First-principles data

We ran SevenNet-l3i5+D3(BJ) (machine-learned potential) on WMoSe4 [P-6m2, no. 187] ((0001) biaxial strain, ε = +2%) and found that its strain-induced change in total energy is 10.22 meV/atom and its mean in-plane stress (negative in compression) is 3.982 GPa.

We ran PET-MAD-S 1.6 (machine-learned potential) on Si4GeSn3 [R3m] (+0.8% biaxial strain in the (0001) plane) and found that its strain-induced change in total energy is 1.175 meV/atom and its mean in-plane stress (negative in compression) is 0.920 GPa.

When GaScO3 [R3c, no. 161] (uniaxially strained by +0.8% along [11-20]) is calculated with DFT (PBE), the strain-induced change in total energy is 0.417 meV/atom and the uniaxial normal stress (compression negative) is 1.669 GPa.

When Ge3Si [P-4m2] (-1.5% uniaxial strain along [100]) is calculated with GFN1-xTB (tight binding), the strain-induced change in total energy is 1.710 meV/atom and the uniaxial normal stress (compression negative) is -1.538 GPa.